Relaxed structures from a DFT study of interstitial B at the C core of the basal 90° Shockley partial in SiC (P63mc)

They can include metastable forms and reference structures, such as a clean host or a free molecule. Learned potentials proposed many of the starting structures, and made any amorphous part.

The defect in the dipole's cell (BC448Si448, net moment 1 μB), relaxed in r2SCAN:
897
Lattice="19.5304 -20.1947 -1.4829 17.7455 20.1947 1.5496 0 0 12.3107" pbc="T T T"
C 6.99 -2.965 -0.057
Si 5.289 -2.259 -0.059
C 19.095 -17.972 -0.013
Si 20.886 -17.345 -0.01
C 20.977 -15.451 0.005
C 15.688 -15.425 -0.002
Si 17.458 -14.804 0.004
Si 22.766 -14.822 0.013
C 17.499 -12.91 0.019
C 22.812 -12.918 0.03
Si 15.735 -12.281 0.019
Si 21.039 -12.286 0.027
Si 26.382 -12.306 0.05
C 10.429 -10.41 0.023
C 15.739 -10.4 0.032
C 21.054 -10.392 0.039
Si 13.966 -9.786 0.032
Si 19.275 -9.764 0.039
Si 24.619 -9.743 0.048
C 8.65 -7.939 0.007
C 13.95 -7.905 0.047
Si 10.421 -7.345 0.031
C 10.411 -5.482 0.048
C 31.814 -5.321 0.033
Si 6.928 -4.839 -0.021
Si 28.184 -4.565 0.038
C 33.737 -2.815 0.008
C 28.175 -2.595 0.012
Si 31.967 -2.148 -0.004
C 26.398 -10.393 0.052
C 19.258 -7.868 0.052
C 24.619 -7.829 0.058
C 29.974 -7.827 0.051
Si 15.71 -7.275 0.055
Si 21.03 -7.232 0.057
Si 26.403 -7.172 0.06
C 15.666 -5.392 0.075
C 20.979 -5.342 0.072
C 26.389 -5.254 0.07
Si 12.142 -4.821 0.068
Si 17.414 -4.739 0.074
Si 22.749 -4.691 0.078
C 12.086 -2.912 0.087
C 17.306 -2.844 0.092
C 22.631 -2.8 0.099
Si 10.299 -2.369 0.138
Si 15.524 -2.234 0.104
Si 20.812 -2.188 0.094
Si 26.226 -2.063 0.107
C 15.295 -0.345 0.124
C 20.584 -0.305 0.107
Si 18.792 0.319 0.1
Si 24.047 0.366 0.148
C 25.821 -0.221 0.23
Si 13.483 0.266 0.188
C 9.714 -0.543 0.468
C 8.191 -0.558 1.181
C 29.641 -0.191 1.374
Si 18.235 -17.334 1.527
C 18.324 -15.442 1.541
Si 14.829 -14.78 1.539
Si 20.103 -14.812 1.546
Si 7.768 -7.343 1.542
C 7.779 -5.482 1.529
C 4.416 -2.881 1.485
C 31.003 -2.761 1.545
Si 7.855 -2.393 1.479
Si 2.689 -2.216 1.483
Si 34.664 -2.187 1.543
Si 29.213 -2.038 1.521
C 2.868 -0.319 1.466
C 34.876 -0.294 1.516
Si 4.658 0.301 1.451
Si 36.67 0.331 1.527
Si 31.413 0.383 1.466
C 4.896 2.192 1.476
C 31.587 2.275 1.518
Si 6.726 2.795 1.493
Si 33.354 2.879 1.53
Si 28.165 3.014 1.534
C 6.798 4.694 1.518
C 28.178 4.87 1.549
Si 29.946 5.447 1.549
C 12.204 9.771 1.546
Si 10.429 10.44 1.541
Si 15.775 10.402 1.547
C 15.799 12.304 1.532
C 21.1 12.286 1.539
Si 17.582 12.928 1.532
Si 22.871 12.892 1.542
Si 12.242 12.974 1.53
C 17.642 14.821 1.516
C 22.905 14.771 1.525
Si 14.098 15.483 1.512
Si 19.429 15.45 1.514
C 19.546 17.348 1.491
Si 17.8 17.993 1.489
C 23.643 -15.463 1.553
C 14.856 -12.894 1.555
C 20.15 -12.913 1.562
C 25.482 -12.937 1.585
Si 13.09 -12.275 1.555
Si 18.381 -12.286 1.561
Si 23.707 -12.288 1.574
C 13.088 -10.405 1.567
C 18.391 -10.397 1.574
C 23.725 -10.386 1.583
Si 11.313 -9.804 1.563
Si 16.617 -9.772 1.575
Si 21.944 -9.753 1.582
Si 27.291 -9.741 1.593
C 11.303 -7.935 1.57
C 16.598 -7.883 1.59
C 21.934 -7.851 1.594
C 27.299 -7.817 1.596
Si 13.059 -7.301 1.583
Si 18.362 -7.249 1.593
Si 23.713 -7.206 1.598
Si 29.081 -7.165 1.589
C 13.024 -5.42 1.601
C 18.309 -5.361 1.61
C 23.673 -5.311 1.612
C 29.096 -5.234 1.579
Si 9.542 -4.903 1.597
Si 14.764 -4.762 1.608
Si 20.07 -4.716 1.614
Si 30.926 -4.657 1.57
Si 25.454 -4.639 1.616
C 14.661 -2.866 1.627
C 19.951 -2.824 1.631
C 25.357 -2.745 1.644
Si 12.874 -2.268 1.648
Si 18.152 -2.206 1.631
Si 23.5 -2.151 1.641
C 17.94 -0.32 1.639
Si 21.43 0.338 1.647
C 10.484 2.102 1.631
C 15.936 2.194 1.616
C 21.252 2.231 1.62
C 26.429 2.39 1.619
Si 12.288 2.763 1.62
Si 17.705 2.835 1.612
Si 22.994 2.876 1.621
C 12.228 4.662 1.585
C 17.612 4.723 1.592
C 22.922 4.764 1.597
Si 8.605 5.302 1.569
Si 14.015 5.324 1.587
Si 19.381 5.364 1.591
Si 24.668 5.43 1.588
C 8.629 7.225 1.555
C 13.987 7.23 1.569
C 19.338 7.257 1.575
C 24.644 7.305 1.575
C 29.953 7.321 1.564
Si 12.2 7.859 1.56
Si 17.557 7.876 1.569
Si 22.871 7.897 1.574
Si 28.179 7.921 1.565
C 17.549 9.767 1.553
C 22.858 9.772 1.561
Si 21.09 10.398 1.555
Si 26.399 10.386 1.566
C 9.55 -3.066 1.651
C 12.552 -0.388 1.695
C 23.214 -0.278 1.677
Si 16.138 0.303 1.651
Si 10.659 0.21 1.84
Si 26.637 0.533 1.806
Si 7.448 0.213 2.811
C 5.584 -0.356 2.926
Si 28.819 0.542 2.881
C 6.999 -2.981 3.027
Si 5.316 -2.253 3.009
C 32.244 -0.264 3.016
Si 2.034 0.323 3.005
C 7.661 2.113 3
C 2.22 2.215 3.014
Si 4.027 2.837 3.015
C 16.892 17.359 3.034
C 19.092 -17.97 3.066
Si 20.883 -17.341 3.069
C 15.687 -15.425 3.076
C 20.975 -15.448 3.084
Si 17.457 -14.803 3.082
Si 22.763 -14.819 3.091
C 17.498 -12.909 3.097
C 22.81 -12.916 3.108
Si 15.735 -12.28 3.096
Si 21.038 -12.285 3.105
Si 26.384 -12.306 3.127
C 10.43 -10.41 3.1
C 15.737 -10.399 3.109
C 21.054 -10.391 3.117
C 26.4 -10.392 3.129
Si 13.965 -9.783 3.107
Si 19.275 -9.763 3.116
Si 24.62 -9.743 3.126
C 8.649 -7.944 3.086
C 13.946 -7.901 3.119
C 19.258 -7.867 3.129
C 24.62 -7.829 3.135
C 29.974 -7.825 3.129
Si 10.422 -7.353 3.111
Si 15.705 -7.266 3.127
Si 21.031 -7.232 3.134
Si 26.404 -7.171 3.138
C 10.415 -5.5 3.131
C 15.655 -5.38 3.143
C 20.98 -5.342 3.148
C 26.389 -5.254 3.147
C 31.814 -5.32 3.111
Si 6.93 -4.852 3.061
Si 12.145 -4.821 3.146
Si 17.406 -4.734 3.148
Si 28.184 -4.565 3.116
C 33.736 -2.815 3.087
C 28.175 -2.595 3.09
Si 31.967 -2.148 3.074
Si 34.03 0.346 3.051
C 34.202 2.238 3.068
C 29.008 2.399 3.057
Si 9.526 2.7 3.14
Si 30.763 2.939 3.062
C 9.517 4.63 3.116
C 14.933 4.704 3.129
C 20.276 4.739 3.134
C 25.546 4.833 3.128
C 30.812 4.817 3.084
Si 5.913 5.347 3.054
Si 11.313 5.295 3.12
Si 16.711 5.351 3.128
Si 22.035 5.383 3.132
Si 27.302 5.464 3.095
C 11.307 7.216 3.102
C 16.67 7.248 3.111
C 21.996 7.271 3.115
C 27.295 7.33 3.102
Si 9.527 7.87 3.092
Si 14.884 7.869 3.105
Si 20.221 7.883 3.111
Si 25.521 7.914 3.111
C 9.537 9.789 3.082
C 14.881 9.767 3.089
C 20.207 9.768 3.096
C 25.513 9.78 3.105
Si 13.104 10.414 3.083
Si 18.437 10.401 3.09
Si 23.739 10.389 3.099
C 13.126 12.323 3.071
C 18.456 12.296 3.074
C 23.741 12.266 3.084
Si 14.918 12.941 3.069
Si 20.231 12.916 3.075
C 14.975 14.836 3.054
C 20.284 14.805 3.059
Si 22.061 15.419 3.061
Si 16.775 15.462 3.052
Si 22.75 -4.691 3.155
C 12.086 -2.933 3.179
C 17.291 -2.84 3.163
C 22.632 -2.8 3.176
Si 10.32 -2.399 3.221
Si 15.498 -2.226 3.168
Si 20.814 -2.187 3.169
Si 26.226 -2.063 3.184
C 15.261 -0.34 3.183
C 20.587 -0.304 3.181
Si 13.428 0.273 3.216
Si 18.795 0.322 3.17
Si 24.048 0.366 3.226
C 13.24 2.164 3.161
C 18.609 2.214 3.153
C 23.866 2.261 3.165
Si 15.022 2.814 3.152
Si 20.364 2.852 3.154
Si 25.574 2.965 3.156
C 25.822 -0.221 3.308
C 9.894 -0.566 3.513
C 8.302 -0.549 4.224
Si 7.891 -2.384 4.542
C 2.918 -0.317 4.526
C 29.639 -0.191 4.451
Si 4.743 0.297 4.491
Si 31.412 0.383 4.544
C 4.924 2.189 4.54
Si 6.762 2.775 4.546
Si 18.233 -17.333 4.604
C 23.647 -15.465 4.624
C 18.323 -15.441 4.619
Si 14.829 -14.78 4.617
Si 20.102 -14.81 4.624
C 14.856 -12.895 4.632
C 20.149 -12.912 4.64
Si 13.09 -12.276 4.632
Si 18.381 -12.285 4.639
C 13.089 -10.406 4.643
Si 11.315 -9.807 4.642
C 11.306 -7.941 4.649
Si 7.769 -7.346 4.622
C 7.783 -5.487 4.61
Si 30.926 -4.657 4.648
C 4.433 -2.873 4.558
C 31.003 -2.761 4.623
Si 2.704 -2.214 4.556
Si 34.663 -2.187 4.622
Si 29.212 -2.038 4.598
C 34.873 -0.294 4.595
Si 36.665 0.332 4.607
C 31.586 2.275 4.596
Si 33.353 2.879 4.608
Si 28.165 3.014 4.612
C 6.81 4.683 4.587
C 28.178 4.87 4.626
Si 8.617 5.294 4.638
Si 29.946 5.447 4.626
C 8.632 7.223 4.631
C 13.991 7.236 4.647
C 29.953 7.321 4.641
Si 12.203 7.864 4.639
Si 17.56 7.878 4.648
Si 28.18 7.921 4.642
C 12.205 9.774 4.625
C 17.55 9.768 4.632
C 22.858 9.77 4.64
Si 10.429 10.442 4.619
Si 15.775 10.404 4.626
Si 21.089 10.397 4.633
Si 26.398 10.384 4.644
C 15.799 12.305 4.611
C 21.099 12.284 4.617
Si 17.582 12.928 4.61
Si 22.87 12.887 4.62
Si 12.242 12.975 4.608
C 17.641 14.82 4.595
C 22.906 14.764 4.604
Si 19.428 15.449 4.595
Si 14.098 15.483 4.59
C 19.544 17.346 4.576
Si 17.798 17.993 4.572
C 17.984 19.89 4.555
C 25.483 -12.939 4.658
Si 23.708 -12.289 4.65
C 18.391 -10.396 4.651
C 23.726 -10.387 4.661
Si 16.617 -9.771 4.65
Si 21.944 -9.754 4.659
Si 27.292 -9.741 4.67
C 16.596 -7.881 4.662
C 21.934 -7.852 4.671
C 27.299 -7.817 4.674
Si 13.061 -7.304 4.659
Si 18.362 -7.248 4.668
Si 23.713 -7.207 4.676
Si 29.081 -7.165 4.667
C 13.03 -5.428 4.677
C 18.308 -5.36 4.682
C 23.674 -5.311 4.69
C 29.096 -5.234 4.657
Si 9.547 -4.914 4.675
Si 14.767 -4.761 4.684
Si 20.069 -4.716 4.688
Si 25.454 -4.639 4.694
C 9.565 -3.081 4.735
C 14.668 -2.866 4.705
C 19.951 -2.824 4.703
C 25.357 -2.745 4.721
Si 12.887 -2.268 4.721
Si 18.151 -2.205 4.698
Si 23.5 -2.151 4.718
C 17.945 -0.319 4.702
Si 16.143 0.306 4.702
Si 21.432 0.338 4.722
C 10.51 2.089 4.713
C 15.946 2.198 4.69
C 21.251 2.231 4.697
C 26.429 2.39 4.697
Si 12.308 2.771 4.696
Si 17.711 2.838 4.688
Si 22.993 2.876 4.699
C 12.236 4.67 4.664
C 17.617 4.725 4.67
C 22.922 4.764 4.674
Si 14.022 5.331 4.663
Si 19.384 5.366 4.669
Si 24.668 5.43 4.666
C 19.34 7.258 4.653
C 24.644 7.305 4.653
Si 22.871 7.896 4.652
C 12.598 -0.382 4.784
C 23.215 -0.278 4.754
Si 10.72 0.194 4.936
Si 26.635 0.533 4.886
Si 7.505 0.215 5.891
C 5.626 -0.354 5.998
Si 28.817 0.542 5.96
C 19.095 -17.97 6.14
Si 20.887 -17.343 6.141
Si 6.94 -4.84 6.137
C 7.024 -2.961 6.102
Si 5.335 -2.247 6.082
C 32.242 -0.264 6.094
Si 2.055 0.323 6.066
Si 34.028 0.347 6.128
C 7.683 2.112 6.073
C 2.228 2.215 6.083
C 34.2 2.239 6.146
C 29.008 2.398 6.135
Si 4.037 2.833 6.079
Si 30.762 2.939 6.14
Si 5.917 5.342 6.122
C 13.126 12.324 6.149
Si 14.918 12.941 6.147
C 14.975 14.836 6.132
C 20.288 14.807 6.136
Si 22.067 15.423 6.136
Si 16.774 15.462 6.131
C 16.89 17.359 6.113
C 15.687 -15.425 6.154
C 20.977 -15.449 6.159
Si 17.457 -14.804 6.159
Si 22.766 -14.823 6.165
C 17.499 -12.91 6.175
C 22.812 -12.919 6.185
Si 15.735 -12.281 6.174
Si 21.039 -12.286 6.182
Si 26.383 -12.306 6.202
C 10.43 -10.411 6.179
C 15.739 -10.401 6.186
C 21.054 -10.391 6.194
C 26.399 -10.393 6.206
Si 13.967 -9.787 6.184
Si 19.275 -9.764 6.193
Si 24.62 -9.743 6.203
C 8.651 -7.943 6.166
C 13.95 -7.908 6.194
C 19.258 -7.868 6.205
C 24.62 -7.829 6.213
C 29.974 -7.826 6.207
Si 10.425 -7.358 6.19
Si 15.708 -7.27 6.202
Si 21.031 -7.232 6.211
Si 26.403 -7.171 6.215
C 10.421 -5.505 6.21
C 15.663 -5.385 6.216
C 20.98 -5.342 6.224
C 26.389 -5.254 6.225
C 31.814 -5.32 6.189
Si 12.154 -4.831 6.219
Si 17.413 -4.737 6.222
Si 22.75 -4.691 6.232
Si 28.184 -4.565 6.194
C 17.306 -2.843 6.236
C 33.735 -2.815 6.165
C 28.174 -2.595 6.168
Si 15.523 -2.229 6.235
Si 20.814 -2.188 6.243
Si 31.966 -2.148 6.152
C 15.32 -0.341 6.243
Si 18.799 0.321 6.239
C 13.263 2.167 6.236
C 18.61 2.214 6.231
C 23.865 2.261 6.243
Si 9.545 2.701 6.207
Si 15.036 2.821 6.227
Si 20.365 2.852 6.232
Si 25.573 2.965 6.234
C 9.525 4.629 6.191
C 14.94 4.709 6.207
C 20.277 4.739 6.213
C 25.545 4.833 6.206
C 30.811 4.817 6.162
Si 11.319 5.299 6.195
Si 16.715 5.354 6.205
Si 22.035 5.383 6.211
Si 27.302 5.464 6.173
C 11.308 7.218 6.18
C 16.672 7.25 6.189
C 21.997 7.271 6.194
C 27.295 7.33 6.18
Si 9.528 7.871 6.168
Si 14.886 7.871 6.183
Si 20.222 7.884 6.19
Si 25.521 7.914 6.189
C 9.537 9.79 6.158
C 14.881 9.768 6.168
C 20.208 9.768 6.175
C 25.513 9.779 6.184
Si 13.104 10.414 6.162
Si 18.438 10.402 6.169
Si 23.739 10.388 6.177
C 18.457 12.297 6.152
C 23.742 12.264 6.163
Si 20.233 12.918 6.153
C 12.105 -2.943 6.254
C 22.633 -2.8 6.252
Si 10.343 -2.407 6.291
Si 26.225 -2.064 6.263
C 20.589 -0.305 6.255
Si 13.518 0.277 6.251
Si 24.046 0.366 6.304
C 25.82 -0.221 6.387
C 9.944 -0.569 6.605
C 8.35 -0.535 7.339
C 29.638 -0.191 7.53
C 4.436 -2.87 7.627
Si 7.911 -2.365 7.626
Si 2.706 -2.212 7.627
C 2.918 -0.316 7.593
Si 4.739 0.299 7.551
Si 31.411 0.383 7.623
C 4.922 2.19 7.607
Si 6.754 2.78 7.608
C 19.549 17.348 7.647
Si 17.803 17.994 7.645
C 17.997 19.89 7.624
Si 18.236 -17.334 7.681
C 23.648 -15.469 7.701
C 18.325 -15.442 7.696
Si 14.829 -14.78 7.695
Si 20.104 -14.812 7.701
C 14.857 -12.895 7.71
C 20.15 -12.914 7.717
C 25.484 -12.941 7.735
Si 13.091 -12.276 7.71
Si 18.382 -12.286 7.716
Si 23.708 -12.291 7.727
C 13.09 -10.406 7.721
C 18.392 -10.398 7.729
C 23.726 -10.388 7.738
Si 11.315 -9.807 7.721
Si 16.618 -9.773 7.727
Si 21.944 -9.754 7.737
Si 27.291 -9.743 7.748
C 11.307 -7.941 7.73
C 16.598 -7.884 7.739
C 21.933 -7.852 7.749
Si 7.769 -7.339 7.7
Si 13.067 -7.315 7.734
Si 18.363 -7.251 7.745
Si 29.081 -7.166 7.744
C 7.786 -5.475 7.691
C 13.044 -5.444 7.747
C 29.095 -5.235 7.734
Si 9.554 -4.918 7.75
Si 30.926 -4.657 7.725
C 31.002 -2.761 7.701
Si 34.664 -2.187 7.698
Si 29.212 -2.038 7.677
C 34.876 -0.293 7.669
Si 36.67 0.332 7.678
C 31.586 2.275 7.674
Si 33.353 2.879 7.686
Si 28.165 3.014 7.69
C 6.809 4.685 7.656
C 12.242 4.671 7.742
C 17.616 4.725 7.75
C 28.178 4.87 7.704
Si 8.613 5.301 7.705
Si 14.025 5.332 7.74
Si 19.384 5.366 7.749
Si 24.668 5.43 7.744
Si 29.946 5.447 7.704
C 8.631 7.225 7.704
C 13.991 7.235 7.724
C 19.339 7.258 7.732
C 24.644 7.305 7.731
C 29.954 7.321 7.719
Si 12.202 7.862 7.718
Si 17.559 7.878 7.727
Si 22.871 7.896 7.731
Si 28.18 7.92 7.72
C 12.205 9.773 7.703
C 17.55 9.768 7.711
C 22.858 9.771 7.718
Si 10.429 10.441 7.697
Si 15.775 10.403 7.706
Si 21.091 10.398 7.712
Si 26.399 10.384 7.723
C 15.799 12.304 7.689
C 21.103 12.287 7.695
Si 17.583 12.929 7.688
Si 22.874 12.892 7.697
Si 12.242 12.974 7.686
C 17.643 14.821 7.672
C 22.914 14.772 7.681
Si 14.097 15.483 7.668
Si 19.431 15.451 7.67
C 27.299 -7.818 7.752
Si 23.712 -7.207 7.754
C 18.312 -5.363 7.758
C 23.673 -5.311 7.767
Si 14.781 -4.774 7.758
Si 20.072 -4.718 7.766
Si 25.453 -4.64 7.772
C 9.581 -3.08 7.806
C 14.701 -2.879 7.776
C 19.958 -2.826 7.781
C 25.356 -2.746 7.799
Si 12.933 -2.289 7.778
Si 18.163 -2.209 7.774
Si 23.498 -2.152 7.796
C 12.73 -0.388 7.794
C 17.965 -0.323 7.779
C 23.211 -0.278 7.832
Si 16.181 0.304 7.768
Si 21.427 0.337 7.801
C 10.533 2.094 7.791
C 15.947 2.195 7.773
C 21.25 2.23 7.776
C 26.428 2.39 7.775
Si 12.325 2.779 7.767
Si 17.714 2.838 7.769
Si 22.993 2.876 7.777
C 22.921 4.763 7.753
Si 10.915 0.224 7.908
Si 26.635 0.532 7.963
Si 7.446 0.24 9.004
Si 28.817 0.542 9.039
C 5.585 -0.349 9.069
Si 2.048 0.322 9.135
C 7.653 2.131 9.141
C 19.096 -17.971 9.218
Si 20.888 -17.346 9.219
C 20.978 -15.452 9.237
C 15.688 -15.425 9.231
Si 17.458 -14.804 9.237
Si 22.767 -14.824 9.243
C 8.652 -7.94 9.243
Si 6.943 -4.819 9.217
C 7.026 -2.925 9.183
C 33.736 -2.815 9.241
C 28.174 -2.595 9.246
Si 5.323 -2.241 9.155
Si 31.967 -2.148 9.229
C 32.244 -0.264 9.171
Si 34.031 0.347 9.204
C 2.228 2.214 9.158
C 34.202 2.238 9.223
C 29.008 2.398 9.212
Si 4.036 2.83 9.153
Si 30.762 2.939 9.218
C 30.812 4.817 9.24
Si 5.917 5.34 9.198
Si 9.526 7.867 9.245
C 9.537 9.787 9.236
C 14.88 9.763 9.247
Si 13.103 10.413 9.241
Si 18.439 10.402 9.247
C 13.126 12.323 9.227
C 18.459 12.298 9.23
C 23.744 12.269 9.241
Si 14.918 12.941 9.225
Si 20.235 12.92 9.23
C 14.975 14.836 9.209
C 20.291 14.809 9.213
Si 22.07 15.428 9.211
Si 16.775 15.463 9.207
C 16.891 17.359 9.187
C 17.499 -12.91 9.252
C 22.813 -12.92 9.262
Si 15.736 -12.281 9.252
Si 21.039 -12.286 9.259
Si 26.382 -12.308 9.28
C 10.43 -10.411 9.257
C 15.739 -10.4 9.264
C 21.054 -10.392 9.272
C 26.399 -10.394 9.284
Si 13.966 -9.786 9.264
Si 19.275 -9.764 9.271
Si 24.619 -9.743 9.281
C 13.95 -7.906 9.277
C 19.257 -7.868 9.284
C 24.619 -7.83 9.291
C 29.974 -7.827 9.284
Si 10.425 -7.353 9.27
Si 15.711 -7.277 9.28
Si 21.03 -7.232 9.289
Si 26.403 -7.172 9.293
C 10.425 -5.494 9.292
C 15.67 -5.395 9.293
C 20.979 -5.342 9.304
C 26.389 -5.255 9.303
C 31.814 -5.321 9.267
Si 12.176 -4.863 9.289
Si 17.42 -4.743 9.301
Si 22.749 -4.691 9.31
Si 28.184 -4.566 9.271
C 12.158 -2.994 9.318
C 17.321 -2.849 9.315
C 22.632 -2.8 9.332
Si 10.404 -2.469 9.339
Si 15.546 -2.248 9.311
Si 20.813 -2.188 9.325
Si 26.225 -2.063 9.34
C 15.372 -0.355 9.318
C 20.585 -0.306 9.338
Si 13.622 0.278 9.268
Si 18.794 0.319 9.328
C 13.252 2.135 9.323
C 18.609 2.211 9.312
C 23.865 2.26 9.321
Si 9.497 2.724 9.257
Si 15.034 2.818 9.314
Si 20.365 2.851 9.311
Si 25.573 2.964 9.312
C 9.51 4.639 9.254
C 14.931 4.7 9.286
C 20.276 4.738 9.291
C 25.545 4.833 9.284
Si 11.308 5.287 9.271
Si 16.711 5.35 9.286
Si 22.035 5.382 9.289
Si 27.301 5.464 9.251
C 11.306 7.209 9.258
C 16.668 7.246 9.268
C 21.996 7.271 9.272
C 27.295 7.33 9.258
Si 14.881 7.864 9.263
Si 20.222 7.884 9.268
Si 25.521 7.914 9.267
C 20.209 9.769 9.253
C 25.513 9.78 9.262
Si 23.74 10.391 9.255
Si 24.045 0.366 9.382
C 10.485 -0.589 9.536
C 25.818 -0.221 9.464
B 11.641 -0.445 10.318
C 7.978 -0.408 10.632
C 29.64 -0.191 10.608
Si 4.697 0.296 10.637
C 4.426 -2.869 10.704
Si 7.862 -2.313 10.732
Si 2.696 -2.214 10.704
C 2.892 -0.318 10.668
C 34.877 -0.294 10.747
Si 31.413 0.383 10.7
C 4.911 2.185 10.691
Si 6.739 2.781 10.702
C 6.804 4.684 10.74
C 17.643 14.821 10.749
Si 14.097 15.484 10.745
Si 19.431 15.451 10.746
C 19.548 17.348 10.72
Si 17.802 17.994 10.72
C 17.993 19.89 10.697
Si 18.237 -17.335 10.759
C 23.646 -15.468 10.781
C 18.325 -15.443 10.774
Si 14.83 -14.78 10.773
Si 20.104 -14.813 10.779
C 14.857 -12.895 10.788
C 20.151 -12.914 10.795
C 25.483 -12.939 10.815
Si 13.09 -12.275 10.788
Si 18.382 -12.287 10.794
Si 23.707 -12.29 10.806
C 13.089 -10.405 10.8
C 18.392 -10.398 10.807
C 23.726 -10.387 10.816
Si 11.315 -9.806 10.799
Si 16.618 -9.773 10.807
Si 21.944 -9.754 10.815
Si 27.291 -9.743 10.826
C 11.307 -7.938 10.808
C 16.597 -7.883 10.821
C 21.933 -7.852 10.827
C 27.299 -7.818 10.829
Si 7.771 -7.335 10.775
Si 13.065 -7.311 10.822
Si 18.363 -7.251 10.826
Si 23.712 -7.207 10.831
Si 29.081 -7.166 10.822
C 7.786 -5.469 10.764
C 13.042 -5.432 10.843
C 18.31 -5.363 10.842
C 23.672 -5.311 10.846
C 29.096 -5.235 10.812
Si 9.541 -4.88 10.824
Si 14.797 -4.797 10.842
Si 20.071 -4.718 10.846
Si 30.926 -4.657 10.803
Si 25.453 -4.64 10.85
C 31.003 -2.761 10.778
Si 34.665 -2.187 10.775
Si 29.212 -2.038 10.754
Si 36.671 0.331 10.756
C 31.587 2.275 10.751
Si 17.711 2.834 10.848
Si 33.355 2.879 10.763
Si 28.165 3.014 10.767
C 12.199 4.611 10.818
C 17.614 4.721 10.827
C 22.922 4.763 10.83
C 28.178 4.87 10.782
Si 8.607 5.297 10.788
Si 14.001 5.302 10.82
Si 19.382 5.364 10.826
Si 24.668 5.43 10.822
Si 29.946 5.447 10.782
C 8.629 7.221 10.783
C 13.979 7.216 10.802
C 19.338 7.257 10.809
C 24.644 7.305 10.808
C 29.954 7.321 10.797
Si 12.198 7.858 10.795
Si 17.558 7.876 10.804
Si 22.871 7.897 10.808
Si 28.18 7.921 10.799
C 12.204 9.77 10.781
C 17.55 9.767 10.788
C 22.859 9.773 10.796
Si 10.428 10.439 10.775
Si 15.775 10.402 10.782
Si 21.092 10.4 10.789
Si 26.399 10.386 10.8
C 15.8 12.304 10.766
C 21.105 12.29 10.773
Si 17.583 12.929 10.765
Si 22.877 12.899 10.775
Si 12.242 12.974 10.763
C 22.918 14.782 10.758
C 9.556 -3.013 10.861
C 14.741 -2.913 10.861
C 19.954 -2.825 10.863
C 25.356 -2.746 10.877
Si 12.986 -2.405 10.869
Si 18.157 -2.21 10.862
Si 23.498 -2.152 10.874
C 12.912 -0.487 10.899
C 17.948 -0.324 10.873
C 23.212 -0.278 10.911
Si 16.154 0.3 10.884
Si 21.427 0.337 10.881
C 10.32 2.058 10.86
C 15.943 2.19 10.854
C 21.25 2.23 10.854
C 26.429 2.39 10.852
Si 12.245 2.683 10.851
Si 22.993 2.876 10.855
Si 9.651 0.257 11.035
Si 26.636 0.532 11.039
Si 28.818 0.542 12.116
C 5.44 -0.358 12.212
C 32.245 -0.264 12.249
Si 7.194 0.237 12.168
Si 2.042 0.32 12.224
C 2.224 2.212 12.24
Si 4.03 2.831 12.241
Si 34.032 0.346 12.283
C 7.595 2.122 12.268
C 34.203 2.238 12.301
C 29.008 2.399 12.29
Si 30.763 2.939 12.295
C 30.812 4.817 12.317
Si 5.915 5.343 12.282
Si 27.301 5.464 12.329
C 11.304 7.206 12.333
C 16.666 7.244 12.344
C 21.996 7.271 12.349
C 27.295 7.33 12.336
Si 9.525 7.866 12.324
Si 14.879 7.862 12.337
Si 20.221 7.884 12.345
Si 25.521 7.915 12.344
C 9.536 9.786 12.314
C 14.879 9.762 12.321
C 20.208 9.769 12.329
C 25.513 9.781 12.339
Si 13.103 10.412 12.317
Si 18.438 10.402 12.324
Si 23.741 10.393 12.332
C 13.126 12.322 12.304
C 18.458 12.297 12.307
C 23.745 12.272 12.318
Si 14.918 12.941 12.302
Si 20.234 12.919 12.307
C 14.975 14.836 12.287
C 20.288 14.809 12.29
Si 22.065 15.428 12.288
Si 16.775 15.463 12.284
C 16.892 17.36 12.264
C 13.222 2.133 12.392
C 18.609 2.212 12.39
C 23.866 2.26 12.398
Si 9.466 2.728 12.395
Si 15.015 2.806 12.382
Si 20.364 2.851 12.389
Si 25.573 2.965 12.389
C 9.496 4.639 12.353
C 14.924 4.693 12.362
C 20.276 4.738 12.368
C 25.546 4.833 12.362
Si 11.303 5.281 12.353
Si 16.706 5.346 12.36
Si 22.035 5.382 12.366
C 17.99 19.889 13.779
